First-principles data

Calculations on a Co dopant on a Si site (site 3 of 3) in HP2-SiS2 [P21/c, monoclinic] (on 1 of 12 sublattice sites) with GW (G₀W₀@r2SCAN) yield a calculated widest band gap in the vicinity of the Fermi level of 1.741 eV and a calculated energy of the lowest unoccupied state relative to the highest occupied state of 1.741 eV.
Calculations on a neutral vacancy on the Pb sublattice in PbCdSe2 [R3m, rhombohedral] (calculated in a cell of 28 atoms) with rVV10 yield a calculated widest band gap in the vicinity of the Fermi level of 1.066 eV and a calculated energy of the lowest unoccupied state relative to the highest occupied state of 0.000 eV.